r²SCAN run on SiP [#160] finished: magnetization M = 0.00 μB per atom
r²SCAN run on BaAg3Al2 [#63] finished: magnetization M = 0.00 μB per atom
GGA-PBEsol run on DyCr2Si2C [#123] (remark: 4f moments left out; the magnetic order is undecided) finished: magnetization M = 0.16 μB per atom
r²SCAN run on MgF2 [Pa-3] finished: magnetization M = 0.00 μB per atom
r2SCAN+rVV10 run on Tb3Cu4Sn4 [Immm] (remark: 4f moments left out) finished: magnetization M = 0.00 μB per atom
r²SCAN run on CaV2O5 [#59] finished: magnetization M = 0.00 μB per atom
r²SCAN run on infinite-layer SrCuO2 [#123] finished: magnetization M = 0.00 μB per atom
r²SCAN run on chalcopyrite ZnGeP2 [I-42d] finished: magnetization M = 0.00 μB per atom